reaction Ru(dmbd)(CO)3* → Ru(dmbd)(CO)2* + CO* on Ru(0001) precovered with 10.1 H per nm², 1.59 nm² cell, dmbd: 2,3-dimethylbutadiene / harmonic transition-state theory on rev-vdW-DF2 (remark: this method missed its lab check on clean surfaces' barriers; the search may have missed a lower arrangement of the layer; may be too fast, as any rise to the separated fragments isn't counted) / decadic logarithm of the forward rate coefficient in s⁻¹ at 200 °C: 11.1 / decadic logarithm of the forward rate coefficient in s⁻¹ at 300 °C: 11.5 / decadic logarithm of the forward rate coefficient in s⁻¹ at 400 °C: 11.8 / log10(s_r) at 300 °C, with s_r the reactive sticking coefficient without blocking by the layer: 0.0
4H-SiC (space group P6₃mc, No. 186), Se substituting for C (SeC), 4H phase, 1×10²⁰ cm⁻³ neutral defects on C h sites / HSE06 (partly with r2SCAN force constants) + T-matrix and Boltzmann transport (remark: the same calculation in r2SCAN missed its lab check; from a small supercell, whose images affect the defect strongly) / mean phonon-defect scattering rate τ⁻¹ at 2 THz from the mass perturbation V_M alone: 0.47 ns⁻¹ / mean phonon-defect scattering rate τ⁻¹ at 3 THz from the mass perturbation V_M alone: 3.1 ns⁻¹ / mean phonon-defect scattering rate τ⁻¹ at 4 THz from the mass perturbation V_M alone: 15 ns⁻¹ / mean phonon-defect scattering rate τ⁻¹ at 6 THz from the mass perturbation V_M alone: 240 ns⁻¹ / mean phonon-defect scattering rate τ⁻¹ at 8 THz from the mass perturbation V_M alone: 110 ns⁻¹ / mean phonon-defect scattering rate τ⁻¹ at 12 THz from the mass perturbation V_M alone: 64 ns⁻¹
an interstitial O2 molecule in amorphous InGaZnO4, at a site beside a void where it rests at charge 0 as a triplet O2 molecule, with O bonded to no metal, and O bonded to Zn at 2.46 Å / HSE06 (remark: a learned potential made the glass; not checked against measurements, and a related check on crystals missed; one site in one model) / effective U parameter (correlation energy): 0.99 eV
a-HfO₂ (6.7 OH/nm²) with 6.7 HCl/nm² adsorbed, removal of one surface atom as H2O(g), A = 1.20 nm² per surface cell / RPBE//r2SCAN+rVV10 (remark: not checked against measurements; a rebuilt layer, which a real surface needn't reach; an upper bound; one patch of a glass that a learned potential made) / E_rem, lowest value among the sites found, any ligands sourced from the surface: 0.35 eV
an isolated pair of neutral Pd and Au atoms, lowest electronic state found / scalar-relativistic r2SCAN / HOMO level at 1.5 Å separation: -4.39 eV / HOMO level at 1.6 Å separation: -4.53 eV / HOMO level at 1.8 Å separation: -4.82 eV / HOMO level at 2 Å separation: -5.22 eV / HOMO level at 2.2 Å separation: -5.55 eV / HOMO level at 2.4 Å separation: -5.72 eV
the reaction CHC(O)CHO* → CHC(O)CO* + H* on Cu(111) / rev-vdW-DF2 (remark: not checked against measurements) / surface reaction energy ΔE, each adsorbate in its own cell: 0.59 eV
bond scission of adsorbed CH₃CNHCH₂ that gives CH₃CNHCH* and H* on rhodium (111) / optB88-vdW//rev-vdW-DF2 (remark: not checked against measurements) / surface reaction energy ΔE, each adsorbate in its own cell: -0.19 eV
O-vacancy defect near the interface of an amorphous HfO₂ film on amorphous In₂O₃, 2.6 Å into the amorphous In2O3 from interface 2, total charge 0, reaction: the O vacancy + H2 → 2 H on its cations / RPBE + transition-state theory with a kT/h prefactor (remark: one path at one site in one model; may include a change elsewhere in the stack; not checked against measurements) / log10(k_reverse [s⁻¹]) at 125 °C, incl. ZPE: 2.6 / log10(k_reverse [s⁻¹]) at 400 °C, incl. ZPE: 7.1
gas-phase reaction Ru(tBu-amd)2(CO)2 + NH3 → Ru(NH2)(tBu-amd)(CO)2 + HtBu-amd, tBu-amd: N,N'-di-tert-butylacetamidinato / ωB97M(2)//PBE0-D3(BJ) (remark: not checked against measurements) / 298 K reaction enthalpy: 138.4 kJ mol⁻¹
amorphous Ga-Zn oxide (Ga:Zn = 5:1), O atom (bonded to 3 Ga; 3.75 Å from the defect) at an O vacancy holding one H (charge +1; as H on metal; the missing O was bonded to 2 Ga and 1 Zn; nearest metals Ga at 1.9 Å, Ga at 2.0 Å, Ga at 3.2 Å, Ga at 3.3 Å and Zn at 3.5 Å) / r2SCAN (remark: such values missed their lab check; a learned potential made the glass) / electric quadrupole coupling constant C_Q of the O-17 nucleus: 6.70 MHz / electric-field-gradient (EFG) asymmetry η: 0.53
MnP-type PdSi(010) with a flat, clean surface, 137 Å² surface cell / PBEsol + Boltzmann transport (remark: the same calculation in r2SCAN missed its lab check on pure metals) / diffusivity of surface scattering, 1 - p (0 if perfectly specular): 0.438 / direction-averaged (ρ − ρ_bulk)·d per surface of a thick film: 10.24 μΩ cm nm / (ρ − ρ_bulk)·d per surface of a thick film, current parallel to [100]: 7.58 μΩ cm nm / (ρ − ρ_bulk)·d per surface of a thick film, current parallel to [001]: 12.92 μΩ cm nm / diffuse scattering fraction 1 - p before relaxation (0 for specular scattering): 0.426 / Δρ·d per surface, thick-film limit, p = 0: 23.39 μΩ cm nm
the transition state of the gas-phase abstraction Si(OCH3)4 + H → Si(OCH2)(OCH3)3 + H2, doublet path / ωB97X-D3(BJ) / r(C–H) for the bond being broken: 1.34 Å / Mayer bond order (MBO) of the C–H bond being broken: 0.51 / incipient H–H bond length: 0.97 Å / Mayer bond order of the forming H-H bond: 0.49
hydroxylated (0001) surface of wurtzite ZnO with 5.6 bridging OH groups per nm², surface Zn atom (bonded to 4 O; 1.3 Å below the adsorbate-free surface's top heavy atom; one of 2 alike) beside intact adsorbed MeOH, adsorbed at a surface density of 0.92 × 10¹⁴ per cm² / PBEsol ΔSCF on r2SCAN+rVV10 geometries (remark: the slab has an unscreened polarization field; the slab's own field lowers the top's lines by roughly 0.2 eV against the substrate's; its calibration, in a metal, may not carry over; a bond of the surface opens) / binding energy E_b of the zinc 2p3/2 level with respect to the vacuum level of the surface without adsorbates (calibrated to one measured line): 1024.32 eV
α-cristobalite SiO2(101) with 4.9 single silanols per nm², C atom (in C4H12NOSi; bonded to 3 H and O) of the adsorbed product of the step O-SiMe2(NMe2)* + N2O → O-SiMe(NMe2)(OMe)* + N2 (earlier: SiMe2(NMe2)2 binds at O-H and loses NMe2 as HNMe2), coverage 0.61 per nm² / HSE06 ΔSCF on r2SCAN+rVV10 geometries (remark: not checked against measurements; the product may have lower forms) / change in C 1s binding energy from that of C bonded to one Si and 3 H in bis(dimethylamino)dimethylsilane vapour: 2.80 eV
protonolysis channel of the gas-phase Zn(C₂H₅)₂ + CH₃CH(CH₃)OH reaction leading to Zn(CH₃CH(CH₃)O)(C₂H₅) + C₂H₆ / r2SCAN-D4//ωB97X-D3(BJ) / ΔH_r(T = 298 K): -84.7 kJ mol⁻¹
a bilayer of H-WSTe (Te-W-S from the bottom) on WSe2 in AbA AcA stacking, sites lettered from the bottom, anions in capitals, strained to a common lattice / rev-vdW-DF2 (remark: not checked against measurements) / electrostatic potential difference (vacuum above minus vacuum below): -1340.3 mV